{"formula": "SrTaBr7", "sg": "P21/m", "xc": "DFT-r2SCAN", "mean first-shell distance at the Br site [Å]": 2.583}